Simulation summary

Sn2I3Cl (space group C2/m); r2SCAN+rVV10; band centre from the valence band top (filled shells, Cl 3p) -2.79 eV
CuNiCrO4 (space group Imma); r2SCAN+U; plasma frequency 1.50 eV; rms Fermi velocity 1.66 ×10⁵ m/s; resistivity times mean free path 41.0 ×10⁻¹⁶ Ω m²; lowest plasma frequency 0.83 eV; highest plasma frequency 1.97 eV; resistivity times mean free path along best axis 28.0 ×10⁻¹⁶ Ω m²
CeNi (space group Cmcm); r2SCAN meta-GGA; interband ε2 (0.5 eV) 51; interband ε2 (0.75 eV) 45; interband ε2 (1 eV) 31; interband ε2 (1.25 eV) 28; interband ε2 (1.5 eV) 27; interband ε2 (2 eV) 23
WNBr3 (space group P-1); r2SCAN+rVV10 shifted to the HSE06 gap; refractive index at 589 nm (at 27° from a) 2.86; refractive index at 589 nm (at 41° from c) 3.02; refractive index at 589 nm (at 4° from b) 3.22
Na2Co(H2P2O7)2·4H2O (space group P21/m); r2SCAN+U+rVV10; nearest neighbours (H–O) 0.96 Å; nearest neighbours (P–O) 1.50 Å; nearest neighbours (Co–O) 2.08 Å; nearest neighbours (Na–O) 2.26 Å
La4RhGe (space group P21/m); r2SCAN meta-GGA; electrons per atom (filled shells, Ge 4s) 1.4; band centre from the Fermi level (filled shells, Ge 4s) -7.92 eV; electrons per atom (filled shells, Ge 4p) 3.0; band centre from the Fermi level (filled shells, Ge 4p) -1.75 eV
LaRh3GeB (space group Cmcm); r2SCAN meta-GGA; electrons per atom (filled shells, La 5d) 1.9; band centre from the Fermi level (filled shells, La 5d) -2.69 eV; electrons per atom (filled shells, La 4f) 0.2; band centre from the Fermi level (filled shells, La 4f) -1.78 eV; electrons per atom (filled shells, Rh 4d) 8.3; band centre from the Fermi level (filled shells, Rh 4d) -2.85 eV
EuLuSi4N7 (space group P63mc); r2SCAN meta-GGA; nearest neighbours (Si–N) 1.70 Å; nearest neighbours (Lu–N) 2.26 Å; nearest neighbours (Eu–N) 2.90 Å
SrUO2N (space group I4/mcm); HSE06 hybrid DFT; computed band gap 3.30 eV
Ca2AgAl (space group P21/m); r2SCAN meta-GGA; colour CIELAB (L*) 87; colour CIELAB (a*) -1; colour CIELAB (b*) 5; colour CIELAB (C*) 5
Nb2V3Mo6 (space group C2/m); r2SCAN meta-GGA; unscreened plasma energy of free electrons 6.05 eV; least unscreened plasma energy over polarisations 5.23 eV; lowest plasmon 11.06 eV; plasmonic quality −ε1/ε2 at 633 nm 0.12; sunlight absorbed by an opaque piece 32 %; daylight through a 10 nm film 15 %
ScNi2RuB (space group P4/mmm); r2SCAN meta-GGA; unscreened plasma energy of free electrons 1.59 eV; least unscreened plasma energy over polarisations 1.40 eV; lowest plasmon 14.69 eV; sunlight absorbed by an opaque piece 44 %; daylight through a 10 nm film 18 %; width of hyperbolic range 0.00 eV
NaLaUS4 (space group Imma); r2SCAN+rVV10; volume 29.1 Å³/atom
MgTi2Co2Ir2Al (space group P-4m2); r2SCAN meta-GGA; elastic constant (C11) 322 GPa; elastic constant (C12) 89.7 GPa; elastic constant (C13) 144 GPa; elastic constant (C33) 262 GPa; elastic constant (C44) 118 GPa; elastic constant (C66) 59.7 GPa
Y2Co2IrB6 (space group Cmmm); r2SCAN meta-GGA; nearest neighbours (B–B) 1.73 Å; nearest neighbours (Co–B) 2.15 Å; nearest neighbours (Ir–B) 2.26 Å; nearest neighbours (Y–B) 2.73 Å
BaCuAsF (space group P4/nmm); r2SCAN meta-GGA; permittivity at 633 nm (ε1) 5.7; permittivity at 633 nm (ε2) 0.89
ZrAu4 (space group I4/m); r2SCAN meta-GGA; elastic constant (C16) -1.8 GPa
CdAs2 (space group P21/c); r2SCAN+rVV10; shear modulus 20.1 GPa; Young's modulus 53.2 GPa; Poisson ratio 0.32; density 5.37 g/cm³; hydrostatic bulk modulus 49.6 GPa; universal anisotropy index 0.85 [experiment: CdAs2 (tetragonal, I4122): density = 5.8 g/cm³]
LaGdO2Br2 (space group P4mm); r2SCAN+rVV10 shifted to the HSE06 gap; refractive index at long wavelengths 2.04; electronic permittivity 4.16; refractive index at 589 nm 2.08; birefringence at long wavelengths 0.056; birefringence at 589 nm 0.059; Abbe number 37
Ni3Pt2Ga2 (space group C2/m); r2SCAN meta-GGA; magnetic moment 0.17 μB/atom
MnPt5Ag2 (space group I4/mmm); r2SCAN meta-GGA; unscreened plasma energy of free electrons 4.68 eV; least unscreened plasma energy over polarisations 3.34 eV; plasmonic quality −ε1/ε2 at 633 nm 0.46; sunlight absorbed by an opaque piece 31 %; daylight through a 10 nm film 20 %; width of hyperbolic range 0.00 eV
Rb2LiCoF6 (space group Immm); r2SCAN+U shifted to the HSE06 gap; onset of direct absorption at 10 per μm 5.09 eV; direct absorption at 589 nm 0.00 per μm; efficiency of an ideal solar cell 0.5 μm thick by direct absorption 0.0 %
Ba3SrNi (space group Pm-3m); r2SCAN meta-GGA; states at the Fermi level per eV per atom of its element (Ba 5d) 0.70; states at the Fermi level per eV per atom of its element (Sr 4d) 0.84; states at the Fermi level per eV per atom of its element (Ni 3d) 0.13
La2MnPd3Sn4 (space group P-4m2); r2SCAN meta-GGA; electrons per atom (filled shells, Pd 4d) 9.3; band centre from the Fermi level (filled shells, Pd 4d) -3.36 eV; electrons per atom (filled shells, Sn 5s) 1.4; band centre from the Fermi level (filled shells, Sn 5s) -7.65 eV; electrons per atom (filled shells, Sn 5p) 2.9; band centre from the Fermi level (filled shells, Sn 5p) -2.75 eV